RbAlSbH in #160, (11$\bar{2}$0) surface plane, 17.5 Å thick film | r2SCAN | ionisation energy: 3.82 eV
CsAlTe$_2$ in #5, arsenic-on-tellurium substitution (4-fold site), 1 out of 16 | HSE06 | calculated largest E$_g$ near the Fermi energy: 1.602 eV | calculated highest occupied to lowest unoccupied eigenvalue gap: 1.302 eV | net spin magnetic moment per cell: 1 Bohr magnetons | highest spin magnetic moment among all atomic sites: 0.407 Bohr magnetons
Nb$_8$Ni in #139, (1 1 0) surface plane, 13.5 Å thick film | r2SCAN+rVV10 | work function φ: 4.76 eV
chalcopyrite CuInTe$_2$ | r2SCAN | cell length a: 6.233 angstrom | cell parameter along the c axis: 12.49 angstrom [experiment: a = 6.188, c = 12.406 Å (chalcopyrite)]